Calculated properties

scalar-relativistic LDA gives a single gas-phase pair of neutral Ar and Ge atoms (pair energy minus the sum of the isolated-atom energies, lowest state found) (remark: not checked against measurements) an interaction potential at an internuclear distance of 1.8 Å of 3.401 eV, an interaction potential at an internuclear distance of 2 Å of 1.278 eV, an interaction potential at an internuclear distance of 2.2 Å of 0.330 eV, an interaction potential at an internuclear distance of 2.4 Å of -0.065 eV, an interaction potential at an internuclear distance of 2.6 Å of -0.201 eV and an interaction potential at an internuclear distance of 2.8 Å of -0.220 eV.
rev-vdW-DF2 predicts that the reaction Co(CH3C(O)CHC(CH2)O)(acac)* → Co(acac)* + CH3C(O)CHC(CH2)O* on Co/Si-terminated CoSi(100) (acac: acetylacetonate) (remark: this method puts whole depositions too far uphill) has a reaction energy with each species adsorbed separately of -0.81 eV.
LAK on r2SCAN geometries gives an O atom (neighbours Ga at 1.86 Å (which has 4 O), Zn at 1.93 Å (4 O), In at 2.11 Å (4 O); 2.98 Å from the defect) at an O vacancy (charge +1; the missing O was bonded to 1 In and 2 Ga; nearest metals Ga at 1.8 Å, In at 1.9 Å, Ga at 2.8 Å, Ga at 3.2 Å and Ga at 3.6 Å) in amorphous oxide with a metal composition of In:Ga:Zn = 2:3:1 (remark: not checked against measurements; a learned potential made the glass; this form is never the stable one in HSE06) a ¹⁷O isotropic hfcc of -49.5 MHz, a smallest-magnitude principal component of the oxygen-17 hyperfine interaction of -37.9 MHz, an intermediate-magnitude principal value of the ¹⁷O hyperfine tensor of -38.4 MHz and a ¹⁷O hyperfine principal value (largest in magnitude) of -72.2 MHz.
HSE06 on r2SCAN geometries predicts that an O atom (bonded to 2 In and 2 Zn; 1.71 Å from the defect) at an O vacancy holding two H (charge +2; as one H on metal and a hydroxyl; the missing O was bonded to 4 In; nearest metals In at 2.0 Å, In at 2.1 Å, In at 2.4 Å, In at 2.6 Å and In at 3.5 Å) in amorphous oxide of In and Zn in the atomic ratio 1:1 (remark: such values missed their lab check; a learned potential made the glass) has an electric quadrupole coupling constant C_Q of the O-17 nucleus of -3.06 MHz.
DFT-PBEsol gives Cu in Fm-3m (uniaxial tension along [100] superimposed on a constant hydrostatic pressure of 8 GPa, other stress components relaxed, stress and strain relative to the hydrostatic state) (remark: past the first instability in r2SCAN) a σ_true at 10% tensile strain of 12.9 GPa, a σ_true at 12.5% tensile strain of 16.5 GPa, a σ_true at 15% tensile strain of 20.1 GPa, a σ_true at 17.5% tensile strain of 23.4 GPa, a σ_true at 20% tensile strain of 26.4 GPa and a σ_true at 22.5% tensile strain of 29.1 GPa.
r2SCAN+rVV10 predicts that La,Ga-codoped t-ZrO2 (P42/nmc) with 6.25% La and 6.25% Ga on the cation sublattice and 3.12% of O sites vacant for charge compensation (σ = 0, single SQS configuration, Zr28La2Ga2O62) (remark: the tetragonal cell is distorted, and is tetragonal only on average) has a ρ of 6.028 g/cm³ and an effective IR-active phonon frequency of 258 cm^-1.
r2SCAN+rVV10 predicts that the etch step CH3Cl(g) → CH3 (on 1 O) + Cl (on 1 Sn) (CH3Cl breaking its C-Cl bond) on bare rutile SnO2(110) slab (1.29 nm² slab model) (remark: sensitive to the slab's thickness) has a chlorine–carbon separation in the transition state for the bond that breaks of 2.28 angstrom and a lower bound on the magnitude of the TS imaginary frequency of 524 cm^-1.
scalar-relativistic MP2 gives an isolated pair of neutral Ga and Pt atoms (lowest electronic state found, head-on collision, by centre-of-mass energy) (remark: not checked against measurements; lacks spin-orbit coupling, which matters here) a turning-point distance for a collision energy of 1 eV of 1.720 angstrom, a turning-point distance for a collision energy of 3 eV of 1.667 angstrom, a turning-point distance for a collision energy of 10 eV of 1.544 angstrom, a turning-point distance for a collision energy of 30 eV of 1.368 angstrom and a turning-point distance for a collision energy of 100 eV of 1.131 angstrom.
r2SCAN+rVV10 gives a vacuum-separated HfO2 (101) slab containing 6 cation planes and constructed from the tetragonal structure (space group P42/nmc) (hkl in the 3.6 × 3.6 × 5.2 Å cell setting, 1×2 surface supercell, pristine surfaces) (remark: not checked against measurements; it may have no barrier to the lower form; only metastable) a surface formation energy (mean of both faces) of 1.5 J/m2, a total energy relative to the bulk m-phase (P21/c) of 487.0 meV per cation, an energy relative to the most stable structure found for this film of 14 meV per cation and an abs(E_vac(top face) − E_vac(bottom face)) of 0.00 eV.
optB88-vdW//rev-vdW-DF2 predicts that AlH2(N(CH3)2) on the Al/Sc-terminated Al3Sc(111) surface (remark: the same calculation in rev-vdW-DF2 missed its lab check) has an adsorption energy ΔE_ads (exothermic negative) of -2.07 eV and an E_f (vs. Al(s), CH4(g), NH3(g), H2(g)) of 0.09 eV.
r2SCAN+rVV10 gives the reaction Hf-O + H2O → Hf-OH + H-O of one molecule with one Hf-O bond in non-crystalline HfSiO4 (one representative site: d(Hf–O) = 1.98 Å, ∠Hf–O–Si = 134°, attacked Hf neighbors 6 O, leaving O neighbors 1 Si + 1 Hf) (remark: a learned potential made the glass; other bonds change too) a zero-point energy correction to the pre-reaction complex energy (relative to the free gas and the empty glass) of 0.12 eV.
ωB97M-V//ωB97X-D3(BJ) gives gaseous VCl3(SMe) (name: trichloro(methanethiolato)vanadium) a V 3d character of the orbital vacated on vertical ionization of 74 %, a Cl 3p character of the orbital vacated on vertical ionization of 20 % and an rms radius of the hole orbital for vertical ionization of 1.4 angstrom.
r2SCAN+rVV10 predicts that the reaction Si-Si + H2O → Si-OH + H-Si of one molecule with one Si-Si bond in Si-rich hydrogenated amorphous silicon nitride (a-SiN:H, 13 at.% H, Si52N56H16 supercell) (for a typical Si–Si bond of 2.58 Å, with 3 N and 1 Si neighbors on the attacked atom and 3 N and 1 Si on the leaving atom, whose other bonds make angles of 100°, 117° and 123° with this bond) (remark: the glass is a bond-switching model) has a zero-point energy correction to the pre-reaction complex energy (relative to the free gas and the empty glass) of 0.13 eV.
r2SCAN ΔSCF on r2SCAN+rVV10 geometries predicts that a surface Nb atom (bonded to 14 Nb; 2.2 Å below the surface's top heavy atom; one of 16 alike) of bare Nb(110) (remark: its lab check passed, but had no case like this) has a BE(Nb 3d5/2) relative to the Fermi edge with single-line experimental calibration of 202.35 eV, a ΔE_B(Nb 3d5/2) relative to the substrate line of 0.08 eV, a Nb 3d5/2 BE shift from the substrate line (initial-state part only) of 0.02 eV and a final-state contribution to the Nb 3d5/2 core-level shift relative to the substrate peak of 0.06 eV.
B2GP-PLYP-D3(BJ)//ωB97X-D3(BJ) predicts that the gas-phase dissociative ionization e⁻ + n-C3F7I → C2F5⁺ + CF2I + 2 e⁻ (parent molecule: heptafluoro-1-iodopropane) (remark: this method's mean absolute error is over its lab check's limit) has a minimum energy thermochemically required for the reaction at 0 K of 12.86 eV.
DFT (r2SCAN) gives the complex formed by H in an interstitial position and H in an interstitial position in romarchite (SnO) (charge +2, atom: O with 1 H at 0.99 Å, 3 Sn at 2.21 to 2.72 Å and 1 O at 2.72 Å, 1.0 Å from the defect) a net Bader charge on O in the ground state of -1.34 e and an O Bader charge variation ΔQ with respect to the perfect lattice of -0.02 e.